Computed values

rhombohedral SnGe3S2Se2 (R3m) by DFT (PBEsol) -> atomic volume 21.7 Å³/atom